First-principles data

Task: estimate the PBEsol on HSE06 geometries result for a Rh atom occupying a Zn lattice site (Rh_Zn) in ZnO (charge 0, spin 3/2, about C3v symmetry, nucleus: Zn with 4 O at 1.96 to 1.98 Å, 3.24 Å from the atom with the most spin, mean of 3 alike).
Answer: quadrupole coupling eQVzz/h of ⁶⁷Zn 3.29 MHz and net spin on the atom (in its Voronoi cell) 0.006 electrons

Task: estimate the PBEsol on HSE06 geometries result for a vacancy–Zn defect pair (V_N–Zn_Ga) in GaN (charge +1, spin 1/2, about Cs symmetry, nucleus: Zn with 3 N at 1.95 to 1.96 Å, part of the defect, 3.5 Å from the atom with the most spin) (remark: this charge is never the stable one).
Answer: quadrupole coupling eQVzz/h of ⁶⁷Zn 65.4 MHz and net spin on the atom (in its Voronoi cell) 0.084 electrons

Task: estimate the r²SCAN on HSE06 geometries result for a missing O atom (V_O) in InGaZnO4 [P2/m] (Ga and Zn ordered in rows, charge +1, spin 1/2, on the O site with 3 In and 1 Zn at a mean 2.12 Å, about Cs symmetry, nucleus: Zn with 4 O at 1.92 to 2.15 Å, 3.78 Å from the atom with the most spin) (remark: this charge is never the stable one).
Answer: quadrupole coupling eQVzz/h of ⁶⁷Zn 31.5 MHz and net spin on the atom (in its Voronoi cell) 0.085 electrons

Task: estimate the r²SCAN on HSE06 geometries result for a substitutional Zn impurity (Zn_C) in C [Fd-3m] (charge +1, spin 3/2, about Td symmetry, nucleus: Zn with 4 C at 1.82 Å, part of the defect, 1.82 Å from the atom with the most spin).
Answer: quadrupole coupling eQVzz/h of ⁶⁷Zn 0.00 MHz and net spin on the atom (in its Voronoi cell) 0.324 electrons